Computed values

r²SCAN run on amorphous Si79La11Al10 oxynitride with 55% N (remark: a learned potential made the glass) finished: ε_s = 9.583
r²SCAN+rVV10 run on amorphous SiC₁.₂₇₃ (mass density 2.537 g cm⁻³) (remark: a learned potential made the glass; the glass is under strong stress; this method failed its lab check; its conductivities tend to be low) finished: κ_AF(100 K) = 0.505 W/(m K), κ_AF(150 K) = 0.789 W/(m K), κ_AF(200 K) = 0.987 W/(m K), κ_AF(250 K) = 1.12 W/(m K), κ_AF(400 K) = 1.32 W/(m K), κ_AF(500 K) = 1.38 W/(m K)